Computed values

* monoclinic Ru2Pt2GeSi3 in Pm: PBE mean interatomic distance between platinum and its 6 nearest neighbouring atoms 2.562 Å